Computed values

the hexagonal AgIn(11-20) surface (P-6m2) (7.9 Å thick) was studied in GGA-PBEsol, where its mean distance to the closest neighbouring atom equals 2.807 angstrom, its z_max − z_min of the slab's atomic positions equals 6.539 angstrom and its smallest interatomic separation equals 2.781 angstrom.

Within GGA-PBEsol, the trigonal CaMg₂Sb₂(0001) surface (P-3m1) (22.4 Å thick) is found to have a mean distance to the closest neighbouring atom of 2.895 angstrom, a z_max − z_min of the slab's atomic positions of 19.96 angstrom and a smallest interatomic separation of 2.751 angstrom.

A sheet of PbSn3O4 (P4mm) (2 layers) was studied in PBE+D3(BJ), where its mean distance to the closest neighbouring atom equals 2.243 angstrom, its vertical distance between the top and bottom atoms equals 7.388 angstrom and its mean layer spacing equals 4.933 angstrom.

Within r²SCAN, the trigonal Mg₃Zn₂CdO₆(10-10) surface (P31m) (10.0 Å thick) is found to have a mean distance to the closest neighbouring atom of 1.944 angstrom, a z_max − z_min of the slab's atomic positions of 8.733 angstrom and a smallest interatomic separation of 1.856 angstrom.

the monoclinic BiS₂(001) surface (C2/m) (4.4 Å thick) was studied in GGA-PBEsol, where its mean distance to the closest neighbouring atom equals 2.393 angstrom, its z_max − z_min of the slab's atomic positions equals 3.077 angstrom and its smallest interatomic separation equals 2.093 angstrom.

the monoclinic Ir₄ZnAlB₄(110) surface (C2/m) (11.3 Å thick) was studied in GGA-PBEsol, where its mean distance to the closest neighbouring atom equals 2.169 angstrom, its z_max − z_min of the slab's atomic positions equals 10.48 angstrom and its smallest interatomic separation equals 1.935 angstrom.

Within PBE+D3(BJ), a two-dimensional (2D) nanosheet of rhombohedral NiClI (R3m) (3 layers thick) is found to have a mean distance to the closest neighbouring atom of 2.532 angstrom, a vertical distance between the top and bottom atoms of 14.94 angstrom and a mean layer spacing of 6.058 angstrom.

A two-dimensional (2D) nanosheet of orthorhombic ordered W₀.₅Mo₀.₅Te₂ (Pmma) (2 layers thick) was studied in rev-vdW-DF2, where its mean distance to the closest neighbouring atom equals 2.731 angstrom, its vertical distance between the top and bottom atoms equals 10.67 angstrom and its mean layer spacing equals 7.036 angstrom.